Calculated properties

* Y3InN4 [R-3m]: SevenNet-l3i5+D3(BJ) (machine-learned potential) ΔH_f -1.39 eV atom⁻¹
* PbSO4 [Pmn2_1]: PW91 (remark: doubtful: it includes the strain energy of another functional's geometry) ΔH_f -1.53 eV atom⁻¹; vs measured: PbSO4 (anglesite, Pnma): formation enthalpy = -919.94 kJ/mol (298 K)
* Zn4Cd3O7 [Imm2]: SevenNet-0 (machine-learned potential) ΔH_f -1.26 eV atom⁻¹
* SnZnO3 [Cm]: PBE ΔH_f -1.26 eV atom⁻¹
* Hg7S5Se2 [R3m]: rSCAN (remark: doubtful: it includes the strain energy of another functional's geometry) ΔH_f -0.21 eV atom⁻¹
* SnWS4 [P3m1]: rVV10 ΔH_f -0.46 eV atom⁻¹
* VW3GeSi7 [Cm]: r²SCAN ΔH_f -0.28 eV atom⁻¹
* GaAlN2 [P3m1], P3m1 order with 12% unlike pairs: PET-OMAD-S (machine-learned potential) ΔH_f -1.05 eV atom⁻¹